First-principles data

| formula | space group | method | result |
|---|---|---|---|
| Ba2PdZn | R3m | rev-vdW-DF2 | formation energy -0.46 eV per atom |
| Te3Se | C2/m | HSE06 | magnetic moment 0.00 μB per atom |